First-principles data

compound	symmetry	system	functional	mean outward shift of the defect site's first shell of neighbours [Å]	largest shift of a host atom [Å]
SrCa2Ga2	P4/mbm	neutral Ca-on-Sr antisite, 30-atom cell	r²SCAN	-0.040	0.051
NbZrHf₂N₄	Pmm2	neutral Nb-on-Zr antisite, 32-atom cell	r²SCAN	-0.003	0.128